DFT results

Within HSE06 on r2SCAN geometries, a Ga atom (bonded to 4 O; 2.66 Å from the defect) at an O vacancy holding two H (charge +2; as one H on metal and a hydroxyl; the missing O was bonded to 1 In and 2 Ga; nearest metals Ga at 1.8 Å, Ga at 1.9 Å, In at 2.3 Å, Ga at 3.1 Å and Ga at 3.3 Å) in amorphous In-Ga oxide (In:Ga = 1:5) (remark: such values missed their lab check; a learned potential made the glass; the sign means little, as η is near 1) is found to have a quadrupole coupling C_Q of ⁷¹Ga of 12.8 MHz.

A Ga atom (bonded to 4 O at 1.84 to 1.89 Å) in amorphous ternary oxide containing indium and gallium in a mole ratio of 1 to 1 (defect-free, quenched sample 5) was studied in HSE06 on r2SCAN geometries (remark: such values missed their lab check; a learned potential made the glass), where its quadrupole coupling C_Q of ⁷¹Ga equals 9.5 MHz.